Simulation summary

When CaCrO₄ (I4₁/amd) is calculated with PBEsol, on the structure from r2SCAN+U, of the electrons alone, at long wavelengths, the n (PBEsol) is 1.907 and the optical birefringence from the PBEsol functional is 0.116.